First-principles data

Crystal	Symmetry	Functional	Result
Y$_4$Fe$_2$Ga$_5$	P2/m	DFT (r2SCAN)	Drude plasma energy ħΩ_p 2.19 eV; rms band velocity at the Fermi level 2.66 ×10⁵ m/s; electrical resistivity times electron MFP 29.8 ×10⁻¹⁶ Ω m²; smallest intraband plasma frequency 1.57 eV; ħω_p (max) 2.45 eV; ρλ product along the best axis 22.8 ×10⁻¹⁶ Ω m²
Y$_8$CuAg$_2$	Cm	DFT (r2SCAN)	Drude plasma energy ħΩ_p 1.84 eV; rms band velocity at the Fermi level 2.23 ×10⁵ m/s; electrical resistivity times electron MFP 34.8 ×10⁻¹⁶ Ω m²; smallest intraband plasma frequency 1.34 eV; ħω_p (max) 2.40 eV; ρλ product along the best axis 23.4 ×10⁻¹⁶ Ω m²
MgNbNi2	Fm-3m	DFT (r2SCAN)	Drude plasma energy ħΩ_p 4.21 eV; rms band velocity at the Fermi level 3.16 ×10⁵ m/s; electrical resistivity times electron MFP 9.42 ×10⁻¹⁶ Ω m²; spin polarization of the current -2 %
TiPd$_4$Zn$_3$	Pmma	DFT (r2SCAN)	Drude plasma energy ħΩ_p 3.42 eV; rms band velocity at the Fermi level 4.23 ×10⁵ m/s; electrical resistivity times electron MFP 19.0 ×10⁻¹⁶ Ω m²; smallest intraband plasma frequency 2.56 eV; ħω_p (max) 3.82 eV; ρλ product along the best axis 15.7 ×10⁻¹⁶ Ω m²
In$_3$Ga$_8$Al$_3$	Immm	DFT (r2SCAN)	Drude plasma energy ħΩ_p 6.74 eV; rms band velocity at the Fermi level 10.1 ×10⁵ m/s; electrical resistivity times electron MFP 11.7 ×10⁻¹⁶ Ω m²; smallest intraband plasma frequency 6.09 eV; ħω_p (max) 7.59 eV; ρλ product along the best axis 9.59 ×10⁻¹⁶ Ω m²
Pd$_4$AgAu	P2/c	DFT (r2SCAN)	Drude plasma energy ħΩ_p 3.88 eV; rms band velocity at the Fermi level 2.68 ×10⁵ m/s; electrical resistivity times electron MFP 11.9 ×10⁻¹⁶ Ω m²; smallest intraband plasma frequency 3.63 eV; ħω_p (max) 4.16 eV; ρλ product along the best axis 10.3 ×10⁻¹⁶ Ω m²
Y2SiAs	Cmcm	DFT (r2SCAN)	Drude plasma energy ħΩ_p 2.59 eV; rms band velocity at the Fermi level 4.61 ×10⁵ m/s; electrical resistivity times electron MFP 35.0 ×10⁻¹⁶ Ω m²; smallest intraband plasma frequency 2.18 eV; ħω_p (max) 3.24 eV; ρλ product along the best axis 20.7 ×10⁻¹⁶ Ω m²
Cu$_5$GaAl$_2$	I4/mmm	DFT (r2SCAN)	Drude plasma energy ħΩ_p 7.25 eV; rms band velocity at the Fermi level 10.9 ×10⁵ m/s; electrical resistivity times electron MFP 10.7 ×10⁻¹⁶ Ω m²; smallest intraband plasma frequency 6.76 eV; ħω_p (max) 7.49 eV; ρλ product along the best axis 10.3 ×10⁻¹⁶ Ω m²
V3Rh5	Amm2	DFT (r2SCAN)	Drude plasma energy ħΩ_p 3.51 eV; rms band velocity at the Fermi level 3.31 ×10⁵ m/s; electrical resistivity times electron MFP 14.3 ×10⁻¹⁶ Ω m²; smallest intraband plasma frequency 2.79 eV; ħω_p (max) 3.97 eV; ρλ product along the best axis 11.3 ×10⁻¹⁶ Ω m²
La$_6$Au$_2$Zn	Immm	DFT (r2SCAN)	Drude plasma energy ħΩ_p 1.94 eV; rms band velocity at the Fermi level 1.92 ×10⁵ m/s; electrical resistivity times electron MFP 26.9 ×10⁻¹⁶ Ω m²; smallest intraband plasma frequency 1.77 eV; ħω_p (max) 2.10 eV; ρλ product along the best axis 23.2 ×10⁻¹⁶ Ω m²
AgZn$_2$In	Cm	DFT (r2SCAN)	Drude plasma energy ħΩ_p 8.40 eV; rms band velocity at the Fermi level 13.5 ×10⁵ m/s; electrical resistivity times electron MFP 9.77 ×10⁻¹⁶ Ω m²; smallest intraband plasma frequency 6.50 eV; ħω_p (max) 9.24 eV; ρλ product along the best axis 8.34 ×10⁻¹⁶ Ω m²
La$_3$Pd$_2$In$_9$	Immm	DFT (r2SCAN)	Drude plasma energy ħΩ_p 3.07 eV; rms band velocity at the Fermi level 4.98 ×10⁵ m/s; electrical resistivity times electron MFP 27.7 ×10⁻¹⁶ Ω m²; smallest intraband plasma frequency 2.19 eV; ħω_p (max) 3.57 eV; ρλ product along the best axis 21.1 ×10⁻¹⁶ Ω m²
VCoAl$_2$	P4/mmm	DFT (r2SCAN)	Drude plasma energy ħΩ_p 3.60 eV; rms band velocity at the Fermi level 4.04 ×10⁵ m/s; electrical resistivity times electron MFP 15.9 ×10⁻¹⁶ Ω m²; smallest intraband plasma frequency 3.40 eV; ħω_p (max) 3.70 eV; ρλ product along the best axis 14.9 ×10⁻¹⁶ Ω m²
Ni2HfTe3	P21/m	r2SCAN+rVV10	Drude plasma energy ħΩ_p 2.27 eV; rms band velocity at the Fermi level 2.75 ×10⁵ m/s; electrical resistivity times electron MFP 29.2 ×10⁻¹⁶ Ω m²; smallest intraband plasma frequency 1.28 eV; ħω_p (max) 3.18 eV; ρλ product along the best axis 15.9 ×10⁻¹⁶ Ω m²
Ca$_2$Co$_2$CP$_2$	C2/m	DFT (r2SCAN)	Drude plasma energy ħΩ_p 2.71 eV; rms band velocity at the Fermi level 3.47 ×10⁵ m/s; electrical resistivity times electron MFP 25.2 ×10⁻¹⁶ Ω m²; smallest intraband plasma frequency 1.50 eV; ħω_p (max) 3.72 eV; ρλ product along the best axis 14.2 ×10⁻¹⁶ Ω m²
CeGdPt$_6$	P4/mmm	DFT (r2SCAN)	Drude plasma energy ħΩ_p 3.53 eV; rms band velocity at the Fermi level 4.51 ×10⁵ m/s; electrical resistivity times electron MFP 20.3 ×10⁻¹⁶ Ω m²; smallest intraband plasma frequency 3.05 eV; ħω_p (max) 3.74 eV; ρλ product along the best axis 18.7 ×10⁻¹⁶ Ω m²